1. Hf3Cu4Si4 in Immm, (121) surface: DFT (r2SCAN) specific surface energy 1.51 J m-2
2. Rh3TlPbSe2 in R-3m, (01-15) surface: r2SCAN+rVV10 specific surface energy 0.98 J m-2
3. AlGaMgO$_4$ in Imma, (211) face: DFT (r2SCAN) (remark: may be polar) specific surface energy 1.80 J m-2
4. Ti3CO in C2/c, (33-1) surface: DFT (r2SCAN) specific surface energy 1.74 J m-2
5. Ag2BeGeSe4 (114) surface in I-42m: r2SCAN+rVV10 (remark: may be polar) specific surface energy 0.54 J m-2
6. B2 FeCo in Pm-3m, (210) surface: DFT (r2SCAN) specific surface energy 2.92 J m-2
7. CoMo$_4$Ta$_5$ in P4/mmm, (001) face: DFT (r2SCAN) specific surface energy 2.89 J m-2
8. AlCo$_3$Lu$_2$ in R$\bar{3}$m, (01$\bar{1}$5) face: DFT (r2SCAN) specific surface energy 1.65 J m-2
9. CoFe$_2$Ge in Pmmn, (011) face: DFT (r2SCAN) specific surface energy 1.66 J m-2
10. SnAc$_2$Te in I4$_1$/amd, (105) face: r2SCAN+rVV10 specific surface energy 0.81 J m-2
11. HfZr4O in C2/c, (100) surface: r2SCAN+rVV10 specific surface energy 2.14 J m-2
12. InNi$_2$O$_4$ in Fd$\bar{3}$m, (311) face: DFT (r2SCAN) specific surface energy 1.17 J m-2